DFT results

Formula, Space group, Functional, Result
BaPt3Si, P4mm, r²SCAN, interband ε2 (3 eV) 13; interband ε2 (5 eV) 5.1
PdPtAu₂, R3m, r²SCAN, interband ε2 (0.5 eV) 56; interband ε2 (0.75 eV) 44; interband ε2 (1 eV) 33; interband ε2 (1.25 eV) 28; interband ε2 (1.5 eV) 26; interband ε2 (2 eV) 20
Tm4RhIn, F-43m, r²SCAN, interband ε2 (0.5 eV) 95; interband ε2 (0.75 eV) 44; interband ε2 (1 eV) 35; interband ε2 (1.25 eV) 33; interband ε2 (1.5 eV) 27; interband ε2 (2 eV) 14
LaNi₂Si₂, P4/nmm, r²SCAN, interband ε2 (0.5 eV) 61; interband ε2 (0.75 eV) 40; interband ε2 (1 eV) 24; interband ε2 (1.25 eV) 19; interband ε2 (1.5 eV) 13; interband ε2 (2 eV) 12
Ca₂Ag₃ZnSn₄, P4̄m2, r²SCAN, interband ε2 (0.5 eV) 48; interband ε2 (0.75 eV) 33; interband ε2 (1 eV) 20; interband ε2 (1.25 eV) 18; interband ε2 (1.5 eV) 20; interband ε2 (2 eV) 17
MnAl₃, P4₂/mnm, r²SCAN, interband ε2 (0.5 eV) 9.4; interband ε2 (0.75 eV) 14; interband ε2 (1 eV) 19; interband ε2 (1.25 eV) 20; interband ε2 (1.5 eV) 19; interband ε2 (2 eV) 20
MgZr₂Sn, P4/mmm, r²SCAN, interband ε2 (0.5 eV) 55; interband ε2 (0.75 eV) 29; interband ε2 (1 eV) 15; interband ε2 (1.25 eV) 14; interband ε2 (1.5 eV) 16; interband ε2 (2 eV) 14
V₅W₃, Cmmm, r²SCAN, interband ε2 (0.5 eV) 46; interband ε2 (0.75 eV) 25; interband ε2 (1 eV) 20; interband ε2 (1.25 eV) 22; interband ε2 (1.5 eV) 25; interband ε2 (2 eV) 24
Ca₂Rh₄InAs₃, P4̄m2, r²SCAN, interband ε2 (0.5 eV) 57; interband ε2 (0.75 eV) 57; interband ε2 (1 eV) 37; interband ε2 (1.25 eV) 29; interband ε2 (1.5 eV) 20; interband ε2 (2 eV) 14
TiTaW14, Cmmm, r²SCAN, interband ε2 (0.5 eV) 46; interband ε2 (0.75 eV) 33; interband ε2 (1 eV) 36; interband ε2 (1.25 eV) 35; interband ε2 (1.5 eV) 32; interband ε2 (2 eV) 24
Y6Si2Te3S, C2/m, r2SCAN+rVV10, interband ε2 (0.5 eV) 6.7; interband ε2 (0.75 eV) 2.6; interband ε2 (1 eV) 2.3; interband ε2 (1.25 eV) 4.9; interband ε2 (1.5 eV) 10; interband ε2 (2 eV) 9.6
Sr₂Cu₄Al₅, Fmmm, r²SCAN, interband ε2 (0.5 eV) 41; interband ε2 (0.75 eV) 36; interband ε2 (1 eV) 33; interband ε2 (1.25 eV) 26; interband ε2 (1.5 eV) 26; interband ε2 (2 eV) 19